First-principles data

compound; symmetry; system; method; remark; work function [eV]; expt.
Au6Ag2Ge (gold silver germanide); Cmmm, No. 65; (010) face, 21.1 Å film; HSE; -; 4.83; -
Sc4Rh2AuCu intermetallic; R-3m, No. 166; (10-10) face, 5.3 Å film; r²SCAN; -; 3.39; -
Sc2Co3Al intermetallic; -; slab cut parallel to the (10-10) plane, about 9 Å thick (on the ordered crystal's own axes), with Ir for the outermost Co; HSE12s; doubtful; 3.62; -
Hf4NiSi (hafnium nickel silicide); P4/mcc, No. 124; (101) face, 8.0 Å film; HSE; -; 3.56; -
BaGdO2 (barium gadolinium oxide); R-3m, No. 166; (11-20) face, 7.1 Å film; HSE; -; 2.46; -
TaV2Ge6 (tantalum vanadium germanide); C222, No. 21; (001) face, 19.8 Å film; r²SCAN; -; 4.47; -
ScIrCoIn; F-43m; (110) surface, 6.7 Å film; r²SCAN; -; 4.21; -
USi2 (uranium disilicide); I41/amd, No. 141; (100) face, 3.8 Å film; r²SCAN; -; 3.25; USi2 (phase not stated): work function = 3 eV (thermionic emission)
EuZn2Sn2; P4/nmm; (100) surface, 4.5 Å film; HISS; -; 4.24; -
YCo2Ge2; I4/mmm; (100) surface, 7.8 Å film; GGA-PBEsol; -; 4.31; -
TaMoSi (tantalum molybdenum silicide); Pnma, No. 62; (001) face, 8.0 Å film; vdW-DF2; -; 4.82; -
IrCo3Te8 (iridium cobalt telluride); C2/m, No. 12; 2D sheet, 1 layer; r2SCAN+rVV10; doubtful; 5.15; -